DFT results

Si3C5 in I-42m, tetragonal; r2SCAN; total magnetic moment per atom 0.0 μ_B/atom
sainfeldite (Ca5(HAsO4)2(AsO4)2·4H2O); r2SCAN; total magnetic moment per atom 0.0 μ_B/atom
KZr2Nb2Ge2O in P4/nmm, tetragonal; r2SCAN; total magnetic moment per atom 0.0 μ_B/atom
NaSr6Nb16O32 in Pmm2, orthorhombic; r2SCAN; total magnetic moment per atom 0.0 μ_B/atom